crystal, symmetry, case, method, remark, E_f [eV]
Zr6SnBi2, P31m, "neutral vacancy on the Zr sublattice (11-fold site), 27-atom simulation cell, with respect to the elemental phases", r²SCAN+SOC, doubtful: it includes the strain energy of another functional's geometry, 1.89